Computed values

Crystal, Space group, Theory, Calculated band gap [eV]
Bi3AsS2Se4, "Cm, No. 8", HSE06+D3(BJ), 0.6